Calculated properties

PBEsol on HSE06 geometries gives interstitial Au in GaN (charge 0, spin 1/2, about C1 symmetry, nucleus: Ga with 2 N at 1.90 to 1.91 Å, 1 Au at 2.29 Å and 3 Ga at 2.50 to 2.72 Å, part of the defect and with the most spin) a nuclear quadrupole coupling constant (NQCC) of gallium-69 of -41.5 MHz and a net spin within the atom's Voronoi cell of 0.333 electrons. DFT-HSE06 predicts that a Li substitutional on Ga next to a Be substitutional on Ga in β-Ga₂O₃ (space group C2/m, No. 12) (charge 0, spin 1/2, on the Ga site with 4 O at a mean 1.84 Å and the Ga site with 4 O at a mean 1.84 Å, about C1 symmetry, nucleus: Ga with 6 O at 1.94 to 2.09 Å, 3.23 Å from the atom with the most spin) has a nuclear quadrupole coupling constant (NQCC) of gallium-69 of -20.3 MHz, an asymmetry parameter η of 0.57, a net spin within the atom's Voronoi cell of -0.003 electrons, a s-projected spin magnetization within the atom's PAW sphere of -0.001 electrons and a p contribution to the site's PAW-sphere spin magnetisation of -0.002 electrons.